Compound; Space group; Theory; Remark; Result
B2 Ca5 Li2 N6; No. 12; a learned potential, on a structure that the potential relaxed and DFT didn't; -; "MLIP-relaxed volume (no DFT relaxation) 13.60 Å³/atom; E_f (MLIP energy and geometry, not DFT-relaxed) -0.994 eV per atom; machine-learned force field energy above the hull of competing phases (MLFF-optimised geometry, not optimised by DFT) 88 meV atom⁻¹"
Na2Lu2FeO5; P1; r²SCAN+U; -; "largest site-resolved magnetic moment 3.30 μB; energy of the lowest non-ferromagnetic order relative to the ferromagnetic state -70.6 meV per magnetic atom"
KLiLu2Te4; R-3m; HSE06; -; calculated E_g (direct) 3.01 eV
YNi2Ge3; I4/mmm; r2SCAN; -; magnetization M 0.0 μ_B/atom
Cd1 La2 O4; No. 12; HSE06; -; calculated E_g (direct) 3.74 eV
Ga1 Ge2 Li3 Ni2; No. 160; r2SCAN; -; heat of formation -0.3 eV per atom
I5 Sb1 Sr4; No. 65; r²SCAN+rVV10; the crystal is unstable; energy change ΔE on giving off solid I 2.78 eV per atom
As1 Lu1 Pd1; No. 189; r2SCAN; -; K_0 119 GPa